Calculated properties

Q: What does LDA (SIESTA, unrelaxed, basis: double-ζ polarised) give for a (10-12) grain boundary in Ru?
A: The GB resistance-area product (RA) is 0.5236 fΩ m².